Calculations on Cu3Ag [Cmmm] with PET-OMat-S (machine-learned potential) yield a volume of 13.4 Å³/atom.
Calculations on MgNb2Ni3 [P4/mmm] (-1.6% biaxial strain in the (001) plane) with PBEsol+SOC yield a DOS within ~0.2 eV of E_F of 0.662 states/eV per atom.
With HSE06, we obtain for BaCo2Cu [Cm] (remark: doubtful) a volume of 23.4 Å³/atom.
With vdW-DF2, we obtain for AuH4WNS4 [I-4, no. 82] (remark: without LO-TO splitting) a highest Γ-point phonon frequency of 3194 cm^-1.
With PBEsol, we obtain for RbVI6 [C2/m, no. 12] a volumetric mass density of 4.708 g cm⁻³, a mean NN distance of 2.810 Å, a cell length a of 11.46 Å, a unit-cell edge length c of 9.424 Å, a lattice parameter β (conventional cell) of 125.2 deg and an average I-site bond length (first coordination sphere) of 2.672 Å.
Calculations on WPt5 [P-62m, no. 189] (ε_[1-100] = +1%, uniaxial) with PBEsol yield a DOS within ~0.2 eV of E_F of 1.079 states/eV per atom, a ΔE vs. the undeformed cell of 1.303 meV atom⁻¹ and a stress along the uniaxial loading direction (positive for tension) of 2.797 GPa.
With MS1, we obtain for Cs4AuAgAs2 [C2/m, no. 12] a computed VBM–CBM gap of 1.25 eV.
With r2SCAN+D4, we obtain for CuZnAs [P63mc, no. 186] (remark: doubtful: it includes the strain energy of another functional's geometry) a formation energy from the elements of -0.09 eV per atom.